{"compound": "R-phase NiTi", "space_group": "P-3", "method": "LDA", "DOS within ~0.4 eV of E_F [states/eV per atom]": 1.227}
{"compound": "Bi2La", "space_group": "Cmmm", "method": "SevenNet-l3i5 (machine-learned potential)", "K_0 [GPa]": 51}